Computed values

| crystal | system | method | remark | reaction energy E_rxn, non-interacting separate adsorbates [eV] |
|---|---|---|---|---|
| cleavage of adsorbed CH₃ to adsorbed CH₂ plus adsorbed H on Al/Rh-terminated RhAl(110) precovered to 7.9 CH₃ per nm² | supercell area of 1.01 nm² | RPBE//rev-vdW-DF2 | not checked against measurements | 0.30 |